Computed values

With PET-OMAD-S (machine-learned potential), we obtain for Nb₂CSi (No. 166) a lowest zone-center optical phonon frequency (negative if imaginary) of 150.3 1/cm.
With MACE-MPA-0 (machine-learned potential), we obtain for AgAuGa₂O₄ (No. 187) a lowest zone-center optical phonon frequency (negative if imaginary) of 50.18 1/cm.
Calculations on KMgSb (No. 129) (under biaxial strain of -3% in the (110) plane) with DFT (LDA) yield a lowest zone-center optical phonon frequency (negative if imaginary) of 77.67 1/cm.
Calculations on HgMg₂SeTe₂ (No. 119) with DFT-PBE yield a lowest zone-center optical phonon frequency (negative if imaginary) of 28.46 1/cm.
Calculations on NbRu₂ (No. 227) with DFT-PBEsol yield a lowest zone-center optical phonon frequency (negative if imaginary) of -121.0 1/cm.
Calculations on TeSe (No. 123) (-0.75% [110] uniaxial strain) with PET-OMAD-S (machine-learned potential) yield a lowest zone-center optical phonon frequency (negative if imaginary) of 94.41 1/cm.
Calculations on Pb3HfZr2O9 (Cmmm) with MACE-MPA-0 (machine-learned potential) yield a lowest zone-center optical phonon frequency (negative if imaginary) of -124.2 1/cm.
With PET-OMat-S (machine-learned potential), we obtain for Cu₃In₅ (No. 6) a lowest zone-center optical phonon frequency (negative if imaginary) of 31.53 1/cm.
With SevenNet-l3i5+D3(BJ) (machine-learned potential), we obtain for wurtzite aluminium arsenide (No. 186) (under biaxial strain of -3% in the (101̄0) plane) a lowest zone-center optical phonon frequency (negative if imaginary) of 65.25 1/cm.
Calculations on Tl₂CdGeTe₄ (No. 121) (+2% [001] uniaxial strain) with DFT-r2SCAN yield a lowest zone-center optical phonon frequency (negative if imaginary) of 21.39 1/cm.
Calculations on WMo (Cmmm) (-1.5% biaxial strain in the (001) plane) with EAM (force field) yield a lowest zone-center optical phonon frequency (negative if imaginary) of 144.9 1/cm.
With PET-OMat-S (machine-learned potential), we obtain for Ge₅Si₂C₃ (No. 160) a lowest zone-center optical phonon frequency (negative if imaginary) of 53.79 1/cm.
Calculations on LiBSe2 (R3m) with DFT-PBE yield a lowest zone-center optical phonon frequency (negative if imaginary) of 63.50 1/cm.
Calculations on NbAlN2 (P-3m1) (-2.4% biaxial strain in the (0001) plane) with MACE-MPA-0 (machine-learned potential) yield a lowest zone-center optical phonon frequency (negative if imaginary) of 153.7 1/cm.
Calculations on MgZnSe2 (R-3m) with DFT-PBEsol yield a lowest zone-center optical phonon frequency (negative if imaginary) of 64.76 1/cm.
With PET-MAD-S 1.6 (machine-learned potential), we obtain for a 2D form of hafnium(IV) sulfide (HfS₂) a lowest zone-center optical phonon frequency (negative if imaginary) of 162.6 1/cm.